Calculated properties

When CrPd₆Au₅ (#71) is calculated with r2SCAN meta-GGA, the D(EF) with spin-orbit interaction is 0.70 per eV per atom.

We ran r²SCAN+rVV10 on KCePuS4 (Imma) and found that its first-neighbor distance r(Pu–S) is 2.74 angstrom, its first-neighbor distance r(Ce–S) is 2.80 angstrom and its first-neighbor distance r(K–S) is 2.97 angstrom.

We ran r2SCAN meta-GGA on SrCu₅In (#119) and found that its electronic density of states at the Fermi level N(EF) is 0.33 per eV per atom.

When LaAg (#62) is calculated with r2SCAN meta-GGA, the ρλ figure of merit along the worst transport axis is 32.0 ×10⁻¹⁶ Ω m².

We ran r²SCAN+rVV10 shifted to the HSE06 gap on C₁₂H₁₄CuO₇P₂ (#15) and found that its n(589 nm) nearly ⊥ ab is 1.60, its nb(589 nm) is 1.69 and its principal refractive index at 589 nm (5° from a) is 1.80.

We ran r2SCAN meta-GGA on Ti5GaSb2 (I4/mcm) and found that its PDOS(EF) of titanium 3d orbitals per eV per atom of Ti is 0.94, its PDOS(EF) of gallium 4s orbitals per eV per atom of Ga is 0.004, its PDOS(EF) of gallium 4p orbitals per eV per atom of Ga is 0.10, its PDOS(EF) of antimony 5s orbitals per eV per atom of Sb is 0.005 and its PDOS(EF) of antimony 5p orbitals per eV per atom of Sb is 0.053.

When EuZrSe₃ (#62) is calculated with r²SCAN+U, the average spin moment per Eu atom including induced moments is 6.98 μ_B.

When Y6RhP2S3 (C2/m) is calculated with r2SCAN meta-GGA, the electronic density of states at the Fermi level N(EF) is 0.44 per eV per atom.

We ran r2SCAN meta-GGA on LaCo₂Ru (#166) and found that its largest magnetic moment from the spin density integrated over an atomic sphere is 1.57 μ_B.

We ran r²SCAN+rVV10 on Hg₃TeS₂ (#9) and found that its occupation n_5d per Hg atom is 10, its occupied Hg 5d band center relative to the Fermi level is -6.78 eV, its occupation n_5s per Te atom is 1.9, its occupied Te 5s band center relative to the Fermi level is -11.14 eV, its occupation n_5p per Te atom is 4.8 and its occupied Te 5p band center relative to the Fermi level is -2.23 eV.

We ran r2SCAN meta-GGA on HfZrNbPd (#99) and found that its plasma energy ħω_p is 5.00 eV, its square root of the mean-square Fermi velocity is 4.78 ×10⁵ m/s, its bulk resistivity × electron mean free path is 9.88 ×10⁻¹⁶ Ω m², its minimum plasma energy ħω_p is 3.94 eV, its largest intraband plasma frequency is 5.46 eV and its electrical resistivity times electron mean free path (ρ·λ) for transport along the best axis is 8.31 ×10⁻¹⁶ Ω m².

When Nb₂InC (#166) is calculated with r2SCAN meta-GGA, the mean interband ε″ (800–2500 nm) is 32.

When SrScPt₂In (#119) is calculated with r2SCAN meta-GGA, the electronic density of states at the Fermi level N(EF) is 0.57 per eV per atom.

When the 193Ir Mössbauer spectrum of La₂IrPd₃Ge₄ (#99) is calculated with r2SCAN meta-GGA, the Ir Mössbauer isomer shift with respect to iridium metal is 0.38 mm/s.

When Cu₂ZnIn₂S₅ (#8) is calculated with r2SCAN meta-GGA, the electron band mass is 0.13 mₑ.

We ran r²SCAN+rVV10 on BaSn₄Bi₂ (#12) and found that its avg. Bader charge (Ba) is 1.17 e, its avg. Bader charge (Sn) is -0.11 e and its avg. Bader charge (Bi) is -0.36 e.